Formula, Symmetry, Case, Method, Remark, Result
the reaction CH3CH(CH2)CH3* → CH3C(CH2)CH3* + H* on Al-terminated θ-CuAl2(001) precovered with 2.7 (Cp) per nm², -, 1.83 nm² cell, r²SCAN+rVV10//rev-vdW-DF2, "not checked against measurements; the layer rearranges into a higher form than its reference, and a lower one may exist", reaction energy (each species adsorbed separately) -0.26 eV
AuAl₂ intermetallic, "Fm3̄m, #225", "indium diffusion via vacancies, Al-substitutional, in a pair with V_Al, rich limits at Δμi = 0 or zero vacancy formation energy, whichever is reached first, without other compounds", optB86b-vdW on r²SCAN geometries, the same calculation in r2SCAN missed its lab check; diffusion in real samples may be far faster, activation energy of diffusion with equilibrium vacancies (Au-rich) 1.81 eV; activation energy of diffusion with equilibrium vacancies (Al-rich) 2.47 eV
ZrCl₄ on Si(111) terminated by one OH group per surface Si atom, -, "coverage 0.87 × 10¹⁴ cm⁻², molecular state", r²SCAN+rVV10, "an idealized termination; at best metastable, as a reacted form is lower in r2SCAN+rVV10", deformation energy of the surface 1.29 eV; deformation energy of the adsorbate 1.44 eV; interaction energy of the deformed adsorbate and surface -3.87 eV; nonlocal dispersion term of the adsorption energy -0.50 eV; zero-point energy change on adsorption 0.02 eV; highest harmonic wavenumber of the adsorbate 392 cm-1
amorphous In-Zn oxide (In:Zn = 1:2), -, "H atom (neighbours Zn at 1.68 Å (which has 3 O), In at 1.86 Å (4 O), Zn at 1.99 Å (4 O); nearest O at 2.46 and 2.50 Å) at an O vacancy holding two H (charge +2; as one H on metal and a hydroxyl; the missing O was bonded to 1 In and 3 Zn; nearest metals Zn at 1.7 Å, In at 1.9 Å, Zn at 2.2 Å, Zn at 2.7 Å and In at 3.3 Å)", r2SCAN meta-GGA, "such values missed their lab check, which had only other elements; a learned potential made the glass; the sign means little, as η is near 1", quadrupole coupling C_Q of ²H 0.049 MHz; field-gradient asymmetry η 1
gaseous Ni(vtms)(CO)3, -, name: tricarbonyl(vinyltrimethylsilane)nickel, binary-encounter-Bethe (BEB) theory on Hartree-Fock orbitals with an ωB97M-V threshold, not checked against measurements; its ionization threshold is unsure, total electron-impact ionization cross section at 50 eV 22.5 Å²; total electron-impact ionization cross section at 70 eV 25.1 Å²; total electron-impact ionization cross section at 100 eV 25.5 Å²; total electron-impact ionization cross section at 200 eV 21.9 Å²; total electron-impact ionization cross section at 500 eV 13.7 Å²; total electron-impact ionization cross section at 1000 eV 8.59 Å²
ordered Hf₀.₅Zr₀.₅O₂, "Pc, #7", "tungsten–lanthanum defect pair (W_Hf–La_Zr), polar orthorhombic phase, Hf and Zr in alternate (001) planes, charge 0, spin 1/2, about C1 symmetry, nucleus: La with 8 O at 2.29 to 2.89 Å, part of the defect, 3.74 Å from the atom with the most spin", r²SCAN on HSE06 geometries, hardly checked against measurements for such a metal; the isotropic part lacks core polarization, isotropic ¹³⁹La hyperfine coupling a -1.04 MHz; axial ¹³⁹La hyperfine coupling b (A∥ = a + 2b) 0.51 MHz
wurtzite ZnS doped with 4.17% Mg on the cation sites, -, "fully relaxed, single Zn₄₆Mg₂S₄₈ SQS", r2SCAN meta-GGA, not checked against measurements, static permittivity perpendicular to c (at fixed strain) 8.16; static permittivity along c (at fixed strain) 8.67; optical permittivity perpendicular to c 5.27; optical permittivity along c 5.38
amorphous oxide of Ga and Zn in the atomic ratio 1:2, -, "O atom (bonded to 1 Ga and 3 Zn; 3.94 Å from the defect) at an O vacancy holding one H (charge +1; as H on metal; the missing O was bonded to 1 Ga and 3 Zn; nearest metals Ga at 1.8 Å, Zn at 2.3 Å, Zn at 2.4 Å, Zn at 2.5 Å and Zn at 3.6 Å)", r2SCAN meta-GGA, such values missed their lab check; a learned potential made the glass, quadrupole coupling C_Q of ¹⁷O -2.66 MHz; field-gradient asymmetry η 0.75
adsorbate-free Co(0001), -, "surface Co atom (bonded to 2 H and 9 Co; 0.1 Å above the adsorbate-free surface's top heavy atom) beside the adsorbed product of the step H2 → H* + H* (H2 dissociates at a bond to H), 1.19 nm⁻² coverage", r²SCAN+rVV10, the product may have lower forms, bond length Co-H 1.75 Å; shortest bond length Co-Co 2.46 Å; longest bond length Co-Co 2.48 Å
3C-SiC (F-43m) with Tl on 3.12% of the Si sites (1.5×10²¹ cm⁻³), -, "periodic array of neutral dopants, at the undoped r2SCAN lattice, no spin-orbit coupling", HSE06 on r²SCAN geometries, not checked against measurements; its carriers are neither clearly free nor bound; the valence band edge is ill-defined, computed mean energy of the minority-spin impurity band in the gap (above the valence band edge) 0.44 eV; computed bottom of the minority-spin impurity band in the gap (above the valence band edge) 0.27 eV; computed top of the minority-spin impurity band in the gap (above the valence band edge) 0.53 eV; filling of the minority-spin impurity band in the gap 50 %; share on Tl of the minority-spin impurity band in the gap 15 %; share on Tl's neighbors of the minority-spin impurity band in the gap 33 %
amorphous In-Ga-Zn oxide (In:Ga:Zn = 1:4:1), -, "In atom (with a share of the trapped electrons; neighbours O at 2.19 and 2.22 Å; nearest metal Ga at 3.28 Å; 2.49 Å from the defect) at an O vacancy holding one H (charge -1; as H on metal; the missing O was bonded to 1 In and 2 Ga; nearest metals Ga at 1.8 Å, Ga at 2.0 Å, In at 2.5 Å, Zn at 3.3 Å and Ga at 3.4 Å)", LAK on r²SCAN geometries, "such values missed their lab check, which had only other elements; a learned potential made the glass; it may ionize in a larger cell; metals trap two of the electrons, and in HSE06 such forms are almost never as stable as charge +1", quadrupole coupling C_Q of ¹¹⁵In 326 MHz; field-gradient asymmetry η 0.68
•Ge≡Si3 dangling-bond center close to the SiO₂/relaxed Si₀.₇₅Ge₀.₂₅(001) interface, -, "0.5 Å into the Si0.75Ge0.25 from interface 2, total charge 0, reaction: Ge• + H2O → Ge-OH + H", HSE06 + transition-state theory with a kT/h prefactor, "one path at one site in one model; the released atom ends up bonded, not free; not checked against measurements", log10 of the zero-point-corrected forward rate per second (at 125 °C) -8.7; log10 of the zero-point-corrected forward rate per second (at 400 °C) 0.4
TaAl3, I4/mmm, "D022 structure, under a constant hydrostatic pressure of 4 GPa, in tension along [100], other stresses relaxed, stress and strain counted from the hydrostatic state", RPBE, past the first instability in r2SCAN, true tensile stress (at 13.8% tensile strain) 20.9 GPa; true tensile stress (at 14.4% tensile strain) 20.7 GPa; true tensile stress (at 15% tensile strain) 19.6 GPa
LaAlO₃ (amorphous), -, one Ar atom, r²SCAN on r²SCAN+rVV10 geometries, "not checked against measurements; a learned potential made the glass; in some cells one of the path's saddles is unconfirmed, so the barrier may be too low, or counted from a lower form of the glass, or a structure isn't fully relaxed", "barrier to diffusion (highest point of the easiest path through the glass, relative to the lowest site, median over 5 cells) 2.55 eV"
dissociation of adsorbed CH₃N(C)CH₂CHCH₂ into adsorbed CH₃N(C)CH₂CCH₂ and H on Ni(111), -, -, rev-vdW-DF2, not checked against measurements, reaction energy (each species adsorbed separately) 0.10 eV
NiSi2, Fm-3m, "dissolved Be, rich limits set by the pure elements or spontaneous vacancies, ignoring other compounds", optB86b-vdW on r²SCAN geometries, the same calculation in r2SCAN missed its lab check; this route is in doubt, "equilibrium activation energy of diffusion by Si vacancies, from its most stable site (Ni-rich) 1.57 eV; equilibrium activation energy of diffusion by Si vacancies, from its most stable site (Si-rich) 2.06 eV"
a-In₂O₃, -, "O atom (bonded to 4 In; 3.11 Å from the defect) at an O vacancy holding one H (charge +1; as H on metal; the missing O was bonded to 4 In; nearest metals In at 2.3 Å, In at 2.4 Å, In at 2.5 Å, In at 2.6 Å and In at 3.5 Å)", LAK on r²SCAN geometries, such values missed their lab check; a learned potential made the glass, quadrupole coupling C_Q of ¹⁷O 1.41 MHz
clean rutile-type SnO₂(110), -, "etch step *OH + *OH → *O + H2O(g) (H2O forming from OH and a neighbouring OH; once the site has reacted with 2 HBr), computational cell spanning 1.29 nm² in the surface plane", r²SCAN+rVV10, sensitive to the slab's thickness, "O-H distance at the transition state (a bond that the reaction forms) 1.25 Å; O-H distance at the transition state (a bond that the reaction breaks) 1.26 Å; O-Sn distance at the transition state (a bond that the reaction breaks, shorter of two) 2.12 Å; O-Sn distance at the transition state (a bond that the reaction breaks, longer of two) 3.28 Å; lower bound on the transition state's imaginary frequency 1303 cm-1"
GaAs, F-43m, "Al on Ga's site at the Ga core of the 30° Shockley partial, Burgers vector 1/6⟨112⟩, line along ⟨110⟩, glide plane (111), core structure: glide set, with its core atoms paired along the line, one defect per 16.0 Å of line", HSE06 on r²SCAN geometries, not checked against measurements, "most stable charge state (at the core, Fermi level at mid-gap) 0.00 e; most stable charge state (in the bulk, Fermi level at mid-gap) 0.00 e"
reaction HMe-amd* → Me-amd* + H* on Ni/Si-terminated NiSi(010) (axes b < a < c), -, "HMe-amd: N,N'-dimethylacetamidine, Me-amd: N,N'-dimethylacetamidinate", optB88-vdW//rev-vdW-DF2, not checked against measurements, reaction energy (each species adsorbed separately) -0.51 eV
COOH on (CH₃)₃CN-precovered Mo(321) (3.0 (CH₃)₃CN/nm²), -, 1.67 nm² of surface per periodic cell, rev-vdW-DF2, the layer rearranges into a lower form than its reference; the search may have missed a lower arrangement of the layer, shortest bond from adsorbate O to surface Mo 2.18 Å; shortest bond from adsorbate C to surface Mo 2.11 Å; longest O-C bond length within the adsorbate 1.46 Å; O-H bond length within the adsorbate 0.98 Å
aqueous [Nb(C₆H₄O₂)(C₆H₅O₂)(OH)₂(H₂O)] complex, -, "distorted octahedral, singlet, ligand bound by 3 phenolic O, protonated at phenolic O; ligand, in any protonation state: catecholate", B3LYP-D4/C-PCM with no outer waters, -, highest harmonic wavenumber 3805 cm-1
reaction Ru(Cp)* → Ru* + (Cp)* on Al-terminated RuAl(100) precovered with 7.4 Al per nm², -, 1.07 nm² of surface per periodic cell, optB88-vdW//rev-vdW-DF2, this method puts whole depositions too far uphill, reaction energy (each species adsorbed separately) 1.45 eV
one excess Ga atom in hydrogenated a-SiCN at 21 at.% H, -, "charge state 0, averaged over cells", r2SCAN meta-GGA, not checked against measurements; the glass is a bond-switching model; the guest binds to a flaw of the glass in some cells; charge or spin leaves the guest in some cells, barrier to migrate 10 Å from its lowest site 2.99 eV